{"compound": "CrAl5", "space_group": "P-62m", "method": "PBEsol+SOC", "average DOS within approximately ±0.2 eV of the Fermi level [states/eV per atom]": 0.790, "highest spin magnetic moment among all atomic sites [μB]": 1.098, "maximum absolute local orbital moment [μB]": 0.022}
{"compound": "C4H9N", "space_group": "P2_1/c", "system": "sheared by +6.75% between the [100] and [010] axes", "method": "CAM-B3LYP", "remark": "doubtful: the cell may not be fully relaxed", "computed direct band gap [eV]": 8.666}
{"compound": "BeHg2ZnTe4", "space_group": "P-4m2", "method": "PET-MAD-S 1.6+D3(BJ) (machine-learned potential)", "incompressibility [GPa]": 48}
{"compound": "KLiSeO4", "space_group": "I-4m2", "method": "DFT-PBEsol", "remark": "doubtful: a missing or small moment may come from starting with too little spin, or none", "formation enthalpy [eV per atom]": -0.8}
{"compound": "Fe3Ge", "space_group": "Pm-3m", "system": "under uniaxial strain of +2% in the [001] direction, other dimensions fixed", "method": "DFT (LDA)", "orbital part of the moment on the most strongly magnetic element [μB]": 0.078, "strain energy [meV per atom]": 1.853, "uniaxial stress (tension positive) [GPa]": 4.902}
{"compound": "Hf3TiO8", "space_group": "R-3m", "method": "DFT-r2SCAN", "unit cell dimension a [Å]": 3.534, "c-axis length [Å]": 34.25, "ρ [g/cm^3]": 9.565, "mean nearest-neighbour (NN) spacing [Å]": 2.126}
{"compound": "SrCuSeF", "space_group": "P4/nmm", "system": "ε_biax = -0.75% in the (001) plane", "method": "DFT-r2SCAN", "remark": "doubtful", "hole conductivity effective mass (directional harmonic mean) [m_e]": 0.761}
{"compound": "InGa3P2Sb2", "space_group": "Cmm2", "method": "DFT-r2SCAN", "volume per atom [Å³ per atom]": 26}